First-principles data

Within r²SCAN, C14 NdOs2 (remark: 4f levels left out) is found to have a calculated band gap of 0.00 eV. Within HSE06 with independent particles, Pb4La2O7 [P-1, triclinic] (wavelength: 589) is found to have an α at 589 nm based on the HSE06 electronic structure of 0 per μm, an electronic dielectric constant ε_∞ (HSE06, IPA) of 4.33 and an Abbe number from the HSE06 band structure of 15.5. Within r²SCAN, a TaBeB(0001) slab [P6_3/mmc, hexagonal] is found to have a surface energy γ of 3.97 J/m2. Within DD-r²SCANH with spin-orbit coupling, BaSrB4C4 [I422] is found to have an excess of the smallest direct bandgap over the fundamental bandgap at the DD-r2SCANH level of 0.34 eV. Hf2(O2)F6 [Cmmm, orthorhombic] was studied in the Bethe-Salpeter equation for an X-ray absorption spectrum (on r²SCAN's bands), where its Bethe–Salpeter O 1s photoabsorption cross section at the lowest-energy peak equals 6.09 Mb. a Co2Ni13(11-3) slab [P-1, triclinic] was studied in r²SCAN, where its surface energy γ equals 2.17 J/m2. Within r²SCAN, a Rb4Ga4Ge19(310) slab [P-43n, cubic] (remark: may be polar) is found to have a surface energy γ of 0.85 J/m2. a MgCoRhS4(110) slab [Imma, orthorhombic] (nonmagnetic calculation) was studied in r²SCAN (remark: may be polar), where its surface energy γ equals 0.97 J/m2. KGaSe2 [I-4m2, tetragonal] was studied in HSE06+D3, where its calculated band gap equals 2.11 eV. Al2SnO5 [P2/m] was studied in r²SCAN, where its mass per unit volume equals 4.02 g/cm³, its decomposition energy ΔE_d (compound minus competing phases) equals 99 meV/atom and its crystal binding energy relative to isolated atoms equals 5.73 eV per atom. Within r²SCAN, Cu3Si2 [R-3m, rhombohedral] is found to have an enthalpy of formation of 0.12 eV per atom. Sb12SiO20 [I23, cubic] was studied in r²SCANh, where its magnetic moment equals 0.00 μ_B/atom. Within r²SCAN, for the best-conducting or the mean polarisation, 1T-Ta2CS2 [P-3m1] is found to have a lowest plasmon energy ħω_p (highest-conductivity or averaged polarization) of 1.94 eV. Mg2TaN2 [R-3m, rhombohedral] was studied in r²SCAN+rVV10, where its mean atomic volume equals 12.5 A^3/atom. Within PBEsol with ACBN0's U's, tenorite (CuO) is found to have a site-averaged ACBN0 Hubbard correction U for the p manifold of the anion with the highest electronegativity of 3.1 eV. Bi2TiO5 [Pnma] was studied in r²SCAN, where its bulk modulus B equals 54 GPa. Within Boltzmann equation in r²SCAN+rVV10, Hg3ZnS4 [P3_121, trigonal] is found to have a ⟨Γ/ω⟩ (phonon BTE, r2SCAN, 300 K) of 11.74 %. Pt6AlSn [Fm-3m, cubic] (gap: HSE06) was studied in Meep, on r²SCAN, where its two-pitch best-focus delta of the mask equals 5.7 nm and its dense L/S contrast of the mask equals 98.2 %. LiNbO3 [Pnma] was studied in HSE06, where its magnetic moment equals 0.00 μ_B/atom. Within HSE06, MgGaAlSiN4 [I-4, tetragonal] is found to have a calculated band gap of 4.50 eV. Within r²SCAN, at 300 K with vibrations, V2CrGa [F-43m, cubic] is found to have an equilibrium volume at 300 K (r2SCAN + phonons) of 14.13 A^3/atom. Within r²SCAN, Ir2SnSb [Pmc2_1, orthorhombic] is found to have a mean atomic volume of 19.0 A^3/atom. Within r²SCAN with the gap of HSE06, with independent particles, α-SnWO4 (gap: HSE06, wavelength: 365, period: 100, width: 30, height: 150) is found to have an index of refraction of the film at 365 nm of 2.99 and an imaginary refractive index k of the film at 365 nm of 0.53. Within r²SCAN, the (201) surface of Nb13Ge3 [Fm-3] is found to have a surface energy γ of 2.34 J/m2.